Calculated properties

When the reaction CH3C(CH2)NH2* → CH2C(CH2)NH2* + H* on Ni-terminated δ-Ni2Si(100) (axes b < a < c) is calculated with rev-vdW-DF2 (remark: this method missed its lab check), the activation barrier relative to the adsorbed reactant is 0.94 eV and the TS energy vs. gas-phase reactant is -0.95 eV. When the gas-phase dissociative ionization e⁻ + InHCl2 → InHCl⁺ + Cl + 2 e⁻ is calculated with r2SCAN-D4//ωB97X-D3(BJ) (remark: not checked against measurements), the thermochemical threshold E<sub>th</sub>(0 K) is 11.36 eV. We ran optB88-vdW//rev-vdW-DF2 on the reaction 3 Mo(s) + HCOOH(g) → Mo2C(s) + MoO2(s) + H2(g) (remark: not checked against measurements) and found that its reaction energy without zero-point or thermal corrections is -3.18 eV, its thermodynamic driving force as ΔG of reaction at 200 °C, each gas at 1 bar is -3.03 eV, its thermodynamic driving force as ΔG of reaction at 300 °C, each gas at 1 bar is -2.95 eV and its thermodynamic driving force as ΔG of reaction at 400 °C, each gas at 1 bar is -2.87 eV. When N substituting for Se in free-standing monolayer 1T-PtSe<sub>2</sub> is calculated with HSE06 hybrid DFT (remark: such sites, shapes and spins missed their lab check), the spin magnetic moment per supercell, charge state -1 is 0.0 μ_B, the shortest N–Pt interatomic distance at charge -1 is 2.14 angstrom and the Bader partial charge on the N atom, cell charge -1 is -0.75 e. We ran r2SCAN+rVV10 on W(NtBu)2(NMe2)2 adsorbed on dried amorphous SiO2, with strained, exposed Si and 1.4 free OH per nm² (coverage 0.34 × 10¹⁴ cm⁻², molecular state) (remark: one small patch, and a learned potential made the glass; the surface is metastable, as it has a lower form) and found that its energy cost of deforming the surface to its adsorbed geometry is 2.85 eV, its adsorbate strain energy (distortion/interaction analysis) is 1.79 eV, its interaction energy (E<sub>int</sub>) of the distorted fragments, adsorbate and surface is -7.86 eV and its ΔE<sub>c</sub>,nl on adsorption (nonlocal dispersion term) is -0.80 eV. When the etch step (*Si)SiF3 + HCl(g) → *SiH + SiClF3(g) (HCl breaking the last Si-Si back bond) on hydrogen-terminated silicon (111) with one Si-H bond per top-layer atom (cell area 1.15 nm²) is calculated with r2SCAN+rVV10, the out-of-plane dipole change per cell at the transition state (relative to the surface before reaction, positive outwards) is -0.19 e Å, the transition-state Hirshfeld charge of the reacting chlorine atom is -0.12 e, the transition-state Hirshfeld charge of the reacting hydrogen atom is -0.01 e and the change in supercell dipole along the outward surface normal, from the pre-reaction surface to the post-reaction surface free of gaseous products is 0.27 e Å. We ran DFT-LDA on wurtzite-structure ZnO with 12.5% cation-site occupancy by aluminum and 6.25% charge-compensating metal-site vacancies (zero stress, one Zn<sub>39</sub>Al<sub>6</sub>O<sub>48</sub> special quasirandom structure (SQS)) (remark: not checked against measurements) and found that its lattice parameter a is 3.171 angstrom and its c is 5.100 angstrom. We ran HSE06 hybrid DFT on La incorporated on the Zn sublattice (LaZn) in zinc-blende ZnSe (F-43m) and found that its distance between La and its nearest neighbor Se in the +1 charge state is 2.78 angstrom and its off-center distance of the La dopant, charge state +1 is 0.98 angstrom.